At the PET-MAD-S 1.6 (machine-learned potential) level, Li2MgHgF6 (lithium magnesium mercury fluoride) in R3 shows an elastic constant C44 of 24.58 GPa, a Poisson's ratio (Hill average) of 0.303, a longitudinal speed of sound in a polycrystal of 4.251 km/s, a transverse speed of sound in a polycrystal of 2.260 km/s and an elastic Debye temperature of 337.8 K.
According to r²SCAN+D3(BJ), CaTl2O2 (calcium thallium oxide) in R-3m has a lattice constant a of 3.462 Å, a lattice constant c of 27.53 Å, a density of 8.385 g/cm³ and a mean distance to the nearest neighbour of 2.449 Å.
At the HSE06 level, ordered CdS0.75Se0.25 in Amm2 shows a volume of 26.3 Å³/atom.
According to GGA-PBEsol, Cs3KAu2AsP in Pm has a bulk modulus of 19 GPa.